Computed values

Crystal & Symmetry & Functional & Formation energy from the elements [eV atom⁻¹] & expt. \\
\hline
monoclinic Cs2Sc2Se6U & C2/m, #12 & r²SCAN+rVV10 & -1.80 & - \\
Co$_3$Ni$_5$ & Pmm2, #25 & DFT-r2SCAN & 0.01 & - \\
RbHSO4 & P21/c & DFT-r2SCAN & -1.66 & formation enthalpy = -1159 kJ/mol, or -1.716 eV/atom (single crystal, 298 K) \\
ScNb$_5$ & Cmmm, #65 & DFT-r2SCAN & 0.10 & - \\
Sr$_2$Au$_4$Ga$_3$Bi & P$\bar{4}$m2, #115 & DFT-r2SCAN & -0.58 & - \\
C$_5$H$_5$N$_5$O$_2$ & P$\bar{1}$, #2 & r²SCAN+rVV10 & 0.04 & - \\
Mg$_3$FePt$_4$ & P4/mmm, #123 & DFT-r2SCAN & -0.75 & - \\
Ca$_5$(O$_2$)(PO$_4$)$_3$ & P6$_3$/m, #176 & DFT-r2SCAN & -2.95 & - \\
SrZnZr$_2$N$_4$ & Cmcm, #63 & DFT-r2SCAN & -1.39 & - \\
Fr$_2$Zn$_3$I$_8$ & Cm, #8 & r²SCAN+rVV10 & -1.03 & - \\
Li$_5$Zn$_2$Al$_2$ & P$\bar{3}$m1, #164 & DFT-r2SCAN & -0.21 & - \\
TbOsGa3 & Pm-3m & DFT-r2SCAN & -0.55 & - \\
Sc$_2$Te$_3$ & R$\bar{3}$c, #167 & r²SCAN+rVV10 & -1.41 & - \\
KMnP$_4$O$_{12}$ & C2/m, #12 & r²SCAN+U & -2.41 & - \\
Ca$_2$Cu$_5$Ga$_5$ & Pmmm, #47 & DFT-r2SCAN & -0.29 & - \\
Sc$_6$C$_2$AsS$_3$ & C2/m, #12 & DFT-r2SCAN & -1.63 & - \\
BaAg$_2$HfSe$_4$ & I222, #23 & r²SCAN+rVV10 & -1.17 & - \\
BaMgIn$_2$ & R$\bar{3}$m, #166 & DFT-r2SCAN & -0.43 & - \\
La$_6$PdTe$_5$ & C2/m, #12 & r²SCAN+rVV10 & -1.65 & - \\
CsPtGa & Cmme, #67 & r²SCAN+rVV10 & -0.43 & - \\
CsK$_2$GaBi$_2$ & Ibam, #72 & r²SCAN+rVV10 & -0.43 & - \\
C$_6$H$_4$N$_4$S & Pbcn, #60 & r²SCAN+rVV10 & 0.10 & - \\
Sc$_6$PdGa$_3$ & P2$_1$/m, #11 & DFT-r2SCAN & -0.57 & - \\
V$_6$InGe & Pm$\bar{3}$, #200 & DFT-r2SCAN & -0.15 & - \\